Simulation summary

surface reaction MoCl4_ads → MoCl3_ads + Cl_ads on Mo(110) with 3.6 × 10¹⁴ cm⁻² of preadsorbed C2H5, 1.12 nm² of surface per periodic cell by rev-vdW-DF2 (remark: this method missed its lab check on clean surfaces' barriers; it may split as it lands; further bonds break past the saddle) -> activation barrier from the adsorbed reactant 0.21 eV
cubic niobium nitride NbN [Fm-3m, no. 225], under equibiaxial tensile strain in the (111) plane, relaxed along the normal by r²SCAN (remark: in r2SCAN the structure is unstable, or nearly so, even before it's strained) -> mean in-plane true stress (at 0.8% biaxial strain) 2.51 GPa, mean in-plane true stress (at 2% biaxial strain) 6.98 GPa, mean in-plane true stress (at 4% biaxial strain) 15.1 GPa, mean in-plane true stress (at 6% biaxial strain) 22.0 GPa, mean in-plane true stress (at 8% biaxial strain) 28.1 GPa, mean in-plane true stress (at 10% biaxial strain) 32.3 GPa
cleavage of the Si–O bond in the cluster model Si(NH2)(OH)2–OSiH3 of silicon oxynitride by OH⁻ and N(CH3)4⁺ in water, reactants plus 3 explicit H2O, preformed etchant complex conc. 1 M, associative mechanism by LC-ωPBE-D3(BJ)/SMD//B3LYP-D4 (remark: this method missed its lab check) -> Gibbs energy barrier at 25 °C (largest rise from the reactants or any minimum reached first) 54.2 kJ/mol, log10 of the Eyring rate per bond in s⁻¹ (25 °C, 1 mol/L of preassociated etchant) 3.3
o-HfO2 [Pca21, no. 29], substitutional Sc impurity at the Hf site (Sc_Hf), N↑ − N↓ equivalent to 2 μB at q = +1 and 1 μB at q = 0 by HISS (remark: the same atoms are lower as another defect; such barriers missed their lab check, and real ones can be far lower) -> classical capture barrier from the configuration-coordinate curves (hole capture at charge 0) 0.02 eV, Marcus capture barrier (hole capture at charge 0) 0.02 eV
GaN(10-10) + 6.1 H/nm² (adsorbed on the bare surface), removal of one surface atom as NH3(g), simulation cell with a 0.99 nm² cross-section parallel to the surface by RPBE//r2SCAN+rVV10 (remark: not checked against measurements; an upper bound) -> removal energy (at the easiest site found, with any ligands taken from the surface) 2.44 eV
alpha-quartz SiO2 [P3221, no. 154], Cu-Ge pair (Cu_i–Ge_Si), charge 0, spin 1/2, about C1 symmetry, nucleus: O with 1 Si at 1.60 Å and 1 Ge at 1.81 Å, 3.2 Å from the atom with the most spin by HSE06 (remark: this charge is never the stable one) -> principal ¹⁷O hyperfine value (smallest in size) -55.9 MHz, principal ¹⁷O hyperfine value (middle in size) -56.3 MHz, principal ¹⁷O hyperfine value (largest in size) -117 MHz, core-polarization part of the isotropic ¹⁷O hyperfine coupling 15.8 MHz
GaAs [F-43m], C on Ga's site at the Ga core of the Frank partial of vacancy type, Burgers vector 1/3⟨111⟩, line along ⟨110⟩, fault plane (111), lowest core structure found, one defect per 16.0 Å of line by HSE06 on r2SCAN geometries (remark: the same calculation in r2SCAN missed its lab check in Si; includes the potential of a charged line, which depends on the cell) -> binding energy to the dislocation (positive if they attract, Fermi level 0.1 eV above the valence band) 1.43 eV, binding energy to the dislocation (positive if they attract, Fermi level 1.22 eV above the valence band) 2.78 eV
amorphous mixed oxide of indium, gallium and zinc in the atomic proportions 1:4:1, Ga atom (bonded to 4 O; 3.35 Å from the defect) at an O vacancy (charge 0; the missing O was bonded to 1 In and 2 Ga; nearest metals Ga at 1.3 Å, In at 1.9 Å, Ga at 2.0 Å, Zn at 3.3 Å and Ga at 3.4 Å) by HSE06 on r2SCAN geometries (remark: such values missed their lab check; a learned potential made the glass) -> quadrupole coupling C_Q of ⁷¹Ga 21.4 MHz
rock-salt MgO, substitutional Sc impurity at the Mg site (Sc_Mg), charge 0, spin 1/2, about D4h symmetry, nucleus: O with 5 Mg at 2.02 to 2.11 Å and 1 Sc at 2.21 Å, 2.21 Å from the atom with the most spin, mean of 4 alike by r2SCAN on HSE06 geometries (remark: a mean over unlike nuclei or directions; another electronic state than HSE06's; not a gapped ground state in this method; in a test radical the isotropic part was over 25% off the all-electron value) -> isotropic ¹⁷O hyperfine coupling a -8.25 MHz, axial ¹⁷O hyperfine coupling b (A∥ = a + 2b) 0.84 MHz
cubic ZnSe, substitutional Au impurity at the Zn site (Au_Zn), N↑ − N↓ equivalent to 1 μB at q = 0 and 0 μB at q = -1 by HISS (remark: such values missed their lab check) -> vertical emission energy if radiative (electron capture at charge 0) 1.78 eV, vertical photoionization energy (electron release from charge -1) 2.27 eV, vertical emission energy if radiative (hole capture at charge -1) 0.59 eV, vertical photoionization energy (hole release from charge 0) 1.08 eV
homogeneous gas reaction in which InH2(CH3) and AlH3 swap ligands to yield InH3 and AlH2(CH3) by ωB97X-D3(BJ) -> In-H distance (new bond in the first product) 1.72 Å, In-H Mayer bond order (new bond in the first product) 0.96, Hirshfeld charge on the In in the first product 0.45 e, Al-C distance (new bond in the second product) 1.95 Å, Al-C Mayer bond order (new bond in the second product) 1.07, Hirshfeld charge on the Al in the second product 0.52 e
gas-phase abstraction Cu(CH3NC(CH3)NCH3) + O → Cu(CH3NC(CH3)NCH2) + OH, Me-amd: N,N'-dimethylacetamidinate by ωB97M-V//ωB97X-D3(BJ) -> Eckart tunneling factor at the highest transition state (100 °C) 1, Eckart tunneling factor at the highest transition state (200 °C) 1, Eckart tunneling factor at the highest transition state (300 °C) 1, Eckart tunneling factor at the highest transition state (400 °C) 1